First-principles data

compound, case, method, length of the newly formed Zr–N bond in the product [Å]
β-Si3N4(0001) surface with 6.0 NH2/nm² and 6.0 NH/nm², "reaction N-H* + ZrCp(NMe2)3 → N-Zr(NMe2)3* + CpH (first ligand exchange), 1.50 nm² supercell", r2SCAN+rVV10, 2.07